Simulation summary

We ran MACE-MPA-0 (machine-learned potential) on Zn2SbTe (space group No. 187) and found that its formation energy from the elements is -0.01 eV per atom.
We ran DFT (PBEsol) on MgSc3Cu2 (space group No. 123) and found that its formation energy from the elements is -0.19 eV per atom.